DFT results

r2SCAN+rVV10 predicts that the reaction Si-H* + SiH3(NiPr2) → Si-SiH3* + HNiPr2 (ligand exchange on a hydrogen-ended surface) on 4H-SiC(0001) fully terminated by H on the top-layer Si atoms, one per atom (0.98 nm² cell) (remark: on the hexagonally stacked one of this polytype's two terraces) has a position of the slab's highest filled level on the vacuum scale prior to the reaction step of -6.13 eV, a pre-reaction slab LUMO (vs. vacuum) of -3.29 eV, a vacuum-referenced highest occupied level of the reacted slab once any volatile product has desorbed of -6.13 eV and a lowest unoccupied energy level of the product slab with respect to vacuum, without any gaseous by-product of -3.29 eV.
r2SCAN+rVV10 gives the reaction Br* + H* → HBr(g) (recombinative desorption) at an adatom and the nearest rest atom (Ge-Br and Ge-H) on otherwise clean Si(111)-2×2 with adatoms (1.54 nm² cell) (remark: its k-points omit Γ, so the gap may be too wide) a position of the slab's highest filled level on the vacuum scale prior to the reaction step of -5.38 eV, a pre-reaction slab LUMO (vs. vacuum) of -4.66 eV, a vacuum-referenced highest occupied level of the reacted slab once any volatile product has desorbed of -5.08 eV and a lowest unoccupied energy level of the product slab with respect to vacuum, without any gaseous by-product of -4.36 eV.
r2SCAN+rVV10 gives the etch step (*Ge)2GeBr2 + HBr(g) → (*Ge)GeBr3 + *GeH (HBr breaking the Ge-Ge back bond; once the site has reacted with 1 HBr) on H-Ge(111) surface with each top Ge atom singly terminated (1.25 nm² cell) (remark: its k-points omit Γ, so the gap may be too wide) a vacuum-referenced highest occupied eigenvalue of the slab prior to the step of -5.21 eV and an E_LUMO (slab, before reaction, vs. vacuum) of -3.79 eV.
r2SCAN+rVV10 predicts that the etch step (*Si)SiBr3 + H(g) → *Si• + SiHBr3(g) (H• breaking the last Si-Si back bond) on H-Si(111) surface with each top Si atom singly terminated (1.15 nm² cell) (remark: its k-points omit Γ, so the gap may be too wide) has a vacuum-referenced highest occupied eigenvalue of the slab prior to the step of -5.34 eV, an E_LUMO (slab, before reaction, vs. vacuum) of -3.91 eV, a vacuum-referenced energy of the slab's highest occupied state after reaction and desorption of any volatile product of -5.06 eV and a vacuum-aligned lowest unoccupied level of the product slab, free of gaseous products of -3.96 eV.
r2SCAN+rVV10 gives the etch step (*O)SiF3 + CH3F(g) → *OCH3 + SiF4(g) (CH3F breaking the last Si-O back bond; once the site has reacted with 1 HF) on F-covered SiO2(0001) (α-quartz, 9.7 F/nm²) (1.44 nm² cell) (remark: one edge is a state of the slab's back; other bonds change too) a vacuum-referenced energy of the slab's highest occupied state after reaction and desorption of any volatile product of -8.57 eV and a vacuum-aligned lowest unoccupied level of the product slab, free of gaseous products of -2.41 eV.
r2SCAN+rVV10 gives the etch step (*N)2(*NH)SiH + HF(g) + HF(g) → (*N)2SiHF···*NH2 + HF(g) (HF adding across the Si-N back bond (to *NH), with a second HF as the proton's relay) on β-Si3N4(0001) with 6.0 Si-H and 6.0 NH per nm² (1.50 nm² cell) a vacuum-referenced energy of the slab's highest occupied state after reaction and desorption of any volatile product of -5.47 eV, a vacuum-aligned lowest unoccupied level of the product slab, free of gaseous products of -0.91 eV and a post-reaction outward dipole of the simulation cell minus that of the pre-reaction surface (any gas-phase product excluded) of -0.27 e Å.